| Formula | Symmetry | System | Theory | Remark | True axial stress σt under 17.5% tensile strain [GPa] | True axial stress σt under 20% tensile strain [GPa] | True axial stress σt under 22.5% tensile strain [GPa] | True axial stress σt under 25% tensile strain [GPa] | True axial stress σt under 27.5% tensile strain [GPa] |
|---|---|---|---|---|---|---|---|---|---|
| titanium dioxide (TiO₂) | I4₁/amd | anatase structure, uniaxial tension along [001], all other stress components relaxed | PBEsol | past the first instability in r2SCAN | 16.0 | 17.2 | 17.7 | 17.4 | 16.4 |